Calculated properties

monolayer GaSe-type InTe on a polar monolayer of α-In2Se3-type Ga2Se3 (√3×√3 on 2×2 cells, rotated by 30°, the polar layer strained to fit, as the polar layer's dipole switches from away from GaSe-type InTe to toward it) was studied in rev-vdW-DF2 (remark: not checked against measurements; sensitive to the choice of valence shells), where its change in energy equals 1.05 meV/Å².
monolayer GaSe-type AlTe on a polar monolayer of α-In2Se3-type In2S3 (1×1 on 1×1 cells, the polar layer strained to fit, as the polar layer's dipole switches from away from GaSe-type AlTe to toward it) was studied in optB86b-vdW (remark: not checked against measurements; rough, as the gap is nearly or fully closed; sensitive to the choice of valence shells), where its change in energy equals 3.02 meV/Å².
a GaS/CuGaP₂Se₆ heterostructure (monolayer on polar monolayer) (√3×√3 on 1×1 coincidence cells with 30° rotation, polar layer strained, dipole flipped from away from GaS to toward it) was studied in rev-vdW-DF2 (remark: not checked against measurements; sensitive to the choice of valence shells), where its change in energy equals -0.81 meV/Å².